Calculated properties

Crystal, Space group, Case, Theory, Result
Ag2GaBO4, "I-4, tetragonal", (2 1 0) face, r2SCAN, surface formation energy 0.95 J/m²
SrIn2Te2Se2, "F222, orthorhombic", -, HSE06, calculated energy band gap 2.13 eV